Q: What does DFT (PBEsol) give for LiAlZr2O6 [Pmm2]?
A: The electron effective mass m* is 0.54 m0.

Q: What does DFT (r2SCAN) give for Ba3HfTi2O9 [Cmm2]?
A: The mean atomic volume is 14 Å³/atom.

Task: estimate the DFT (PBE) result for Mn3Al [I4/mmm] (remark: doubtful: it includes the strain energy of another functional's geometry).
Answer: ΔHf -0.1 eV per atom

Task: estimate the DFT (PBEsol) result for alpha-WO3 [P4/nmm] (biaxially strained by -2% in the (001) plane).
Answer: lattice strain perpendicular to the (001) planes 2.039 %